First-principles data

DFT (PBEsol) gives a (11-20)-oriented Ru6Pt surface (R-3m, rhombohedral) (6.7 Å thin film) a surface energy per unit area of 3.1 J m-2. DFT (PBEsol) gives a (001)-oriented TiRuO3 surface (P21/m, monoclinic) (13.4 Å thin film) a surface energy per unit area of 0.8 J m-2. DFT (PBEsol) predicts that the (001) surface of Ti2Rh (Cmcm) (6.5 Å film) has a surface energy per unit area of 2.2 J m-2. HSE06 hybrid DFT gives a (11-20)-oriented BaRh2In surface (R-3m, rhombohedral) (9.2 Å thin film) (remark: doubtful: it includes the strain energy of another functional's geometry) a surface energy per unit area of 0.9 J m-2.